{"formula": "amorphous InGaO_x (In/Ga = 1/1)", "case": "O atom (neighbours Ga at 1.79 Å (which has 4 O), Ga at 1.89 Å (3 O), Ga at 2.00 Å (5 O); 2.77 Å from the defect) at an O vacancy with one H 3.0 Å away (charge +1; as H on metal; the missing O was bonded to 2 In and 2 Ga; the metals nearest to the vacant site are In at 2.2 Å, Ga at 2.4 Å, Ga at 2.4 Å, In at 2.8 Å and Ga at 3.4 Å)", "xc": "r²SCAN", "remark": "not checked against measurements; a learned potential made the glass; without the cell's charged background, about 0.2 eV higher per unit of positive charge; with the core hole its sign may differ", "initial-state ΔBE(O 1s) vs. the O mean in the defect-free film [eV]": 0.20, "ΔEB(O 1s, initial state) with respect to the same site in the defect-free cell [eV]": 0.43}
{"formula": "amorphous In-Ga-Zn-O (In:Ga:Zn = 2:1:1)", "case": "O atom (bonded to 1 Ga and 3 Zn; 2.47 Å from the defect) at an O vacancy holding one H (charge -1; as H on metal; the missing O was bonded to 1 Ga and 2 Zn; nearest metals Zn at 1.6 Å, Ga at 1.6 Å, Zn at 2.6 Å, Zn at 2.7 Å and Zn at 3.4 Å)", "xc": "r²SCAN", "remark": "not checked against measurements; a learned potential made the glass; it may ionize in a larger cell; metals trap two of the electrons, and in HSE06 such forms are almost never as stable as charge +1; without the cell's charged background, about 0.2 eV higher per unit of positive charge; with the core hole its sign may differ", "initial-state ΔBE(O 1s) vs. the O mean in the defect-free film [eV]": -0.32, "ΔEB(O 1s, initial state) with respect to the same site in the defect-free cell [eV]": -0.20}
{"formula": "amorphous In-Ga oxide (In:Ga = 1:5)", "case": "O atom (bonded to 3 Ga; 2.41 Å from the defect) at an O vacancy holding one H (charge -1; as H on metal; the missing O was bonded to 3 Ga; nearest metals Ga at 1.6 Å, Ga at 1.8 Å, Ga at 2.5 Å, Ga at 3.4 Å and Ga at 3.6 Å)", "xc": "r²SCAN", "remark": "not checked against measurements; a learned potential made the glass; metals trap two of the electrons, and in HSE06 such forms are almost never as stable as charge +1; without the cell's charged background, about 0.2 eV higher per unit of positive charge; with the core hole its sign may differ", "initial-state ΔBE(O 1s) vs. the O mean in the defect-free film [eV]": 0.08, "ΔEB(O 1s, initial state) with respect to the same site in the defect-free cell [eV]": -0.43}
{"formula": "amorphous In-Ga-Zn-O (In:Ga:Zn = 4:1:1)", "case": "O atom (bonded to 2 In, 1 Ga and 1 Zn; to 2 In and 1 Zn without the defect; 2.53 Å from the defect) at interstitial H (charge -1; as H on metal; nearest metals Zn at 1.6 Å, In at 1.9 Å, Ga at 2.8 Å, In at 2.9 Å and Ga at 3.0 Å)", "xc": "r²SCAN", "remark": "not checked against measurements; a learned potential made the glass; usually not the lowest form at this charge; includes a lasting rearrangement of the glass; without the cell's charged background, about 0.2 eV higher per unit of positive charge; with the core hole its sign may differ", "initial-state ΔBE(O 1s) vs. the O mean in the defect-free film [eV]": 0.05, "ΔEB(O 1s, initial state) with respect to the same site in the defect-free cell [eV]": 0.27}
{"formula": "amorphous In-Ga-Zn-O (In:Ga:Zn = 1:3:6)", "case": "O atom (bonded to 3 In and 1 Zn; 3.44 Å from the defect) at interstitial H (charge +1; as a hydroxyl; nearest metals Ga at 2.5 Å, Zn at 2.6 Å, In at 3.0 Å, Zn at 3.0 Å and Zn at 3.1 Å)", "xc": "r²SCAN", "remark": "not checked against measurements; a learned potential made the glass; without the cell's charged background, about 0.2 eV higher per unit of positive charge; with the core hole its sign may differ", "initial-state ΔBE(O 1s) vs. the O mean in the defect-free film [eV]": -0.40, "ΔEB(O 1s, initial state) with respect to the same site in the defect-free cell [eV]": 0.13}
{"formula": "amorphous InGaO_x (In/Ga = 1/2)", "case": "O atom (bonded to 1 In and 2 Ga; 3.44 Å from the defect) at an O vacancy (charge 0; the missing O was bonded to 2 In and 1 Ga; nearest metals In at 1.6 Å, Ga at 1.8 Å, In at 2.7 Å, Ga at 3.0 Å and Ga at 3.3 Å)", "xc": "r²SCAN", "remark": "not checked against measurements; a learned potential made the glass; with the core hole its sign may differ", "initial-state ΔBE(O 1s) vs. the O mean in the defect-free film [eV]": -0.13, "ΔEB(O 1s, initial state) with respect to the same site in the defect-free cell [eV]": -0.01}
{"formula": "amorphous InZnO_x (In/Zn = 1/2)", "case": "O atom (bonded to 2 In and 2 Zn; 3.12 Å from the defect) at an O vacancy holding one H (charge +1; as H on metal; the missing O was bonded to 3 Zn; nearest metals Zn at 1.7 Å, Zn at 1.8 Å, Zn at 2.7 Å, Zn at 2.9 Å and Zn at 3.2 Å)", "xc": "r²SCAN", "remark": "not checked against measurements; a learned potential made the glass; without the cell's charged background, about 0.2 eV higher per unit of positive charge; with the core hole its sign may differ", "initial-state ΔBE(O 1s) vs. the O mean in the defect-free film [eV]": 0.25, "ΔEB(O 1s, initial state) with respect to the same site in the defect-free cell [eV]": -0.07}
{"formula": "amorphous InZnO_x (In/Zn = 1/5)", "case": "O atom (bonded to 1 In and 3 Zn; 2.78 Å from the defect) at interstitial H (charge -1; as a hydroxyl; nearest metals Zn at 2.5 Å, Zn at 2.5 Å, Zn at 2.6 Å, Zn at 2.7 Å and In at 2.9 Å)", "xc": "r²SCAN", "remark": "not checked against measurements; a learned potential made the glass; it may ionize in a larger cell; metals trap two of the electrons, and in HSE06 such forms are almost never as stable as charge +1; includes a lasting rearrangement of the glass; without the cell's charged background, about 0.2 eV higher per unit of positive charge; with the core hole its sign may differ", "initial-state ΔBE(O 1s) vs. the O mean in the defect-free film [eV]": 0.15, "ΔEB(O 1s, initial state) with respect to the same site in the defect-free cell [eV]": 0.04}